First-principles data

formula & method & difference between the minimum direct gap and the fundamental gap (HSE06+SOC) [eV] \\
\hline
orthorhombic cesium lead tribromide & HSE06 with spin-orbit coupling & 0.00 \\
PbFCl-type strontium fluoroiodide & HSE06 with spin-orbit coupling & 0.00 \\